DFT results

NaI in I41/amd
functional: DFT-LDA
remark: doubtful: it includes the strain energy of another functional's geometry
relative energy (rocksalt phase = 0): 145.1 meV per atom

Ni<sub>2</sub>InAs in #31
functional: DFT-LDA
N(E<sub>F</sub>): 0.329 states/eV per atom

Hf<sub>2</sub>TaTiO<sub>8</sub> in #25
functional: SevenNet-l3i5 (machine-learned potential)
cell volume per atom: 10.9 A^3/atom

Al3In2N5 in R-3m
functional: GGA-PBE
bulk modulus: 208 GPa

Cu<sub>2</sub>InGaO<sub>4</sub> in #164, (10-10) in-plane biaxial strain of +2%, no out-of-plane cell relaxation
functional: GGA-PBE
remark: doubtful: the gap is so narrow that the bands may be crossed or inverted
computed energy gap: 0.14 eV

delafossite copper indium oxide, ε<sub>biax</sub> = +0.75% in the (11-20) plane
functional: GGA-PBEsol
strain along the (11-20) plane normal: -0.765 %

erniggliite (Tl<sub>2</sub>As<sub>2</sub>SnS<sub>6</sub>), uniaxially strained by +1% along [0001]
functional: GGA-PBE
effective mass of electrons: 0.53 mₑ

orthorhombic nickel germanide in #62
functional: AM05
remark: doubtful: it includes the strain energy of another functional's geometry
ΔE<sub>f</sub>: -0.31 eV atom⁻¹

Ga3AsSb2 in I-4m2
functional: GGA-PBEsol
cell volume per atom: 26.6 A^3/atom

CsRbSnF<sub>6</sub> in #156
functional: PET-MAD-S 1.6 (machine-learned potential)
cell volume per atom: 18.0 A^3/atom

Ge3Si3N8 in P31c
functional: MACE-MPA-0 (machine-learned potential)
cell volume per atom: 11.6 A^3/atom

TaTiCN in P3m1, on the lattice of TaMoCN
functional: GGA-PBE
N(E<sub>F</sub>): 0.674 states/eV per atom